With HSE06, we obtain for Bi on Si's site next to interstitial N in diamond cubic Si (Fd-3m) (charge +1, spin 1/2, about Cs symmetry) (remark: sensitive to the k-mesh) a total spin population on the Bi atoms of 0.07 electrons, a total spin population on the N atoms of 0.03 electrons and a total spin population on the Si atoms of 0.90 electrons.